First-principles data

| crystal | symmetry | method | remark | result |
|---|---|---|---|---|
| Ag3InSnBi | R3 | DFT (r2SCAN) | - | lattice constant a 5.872 Å; lattice constant c 13.68 Å; density 9.343 g/cc |
| Ca3MgGe6 | Pm | vdW-DF-cx | doubtful: it includes the strain energy of another functional's geometry | E_f -0.27 eV/atom |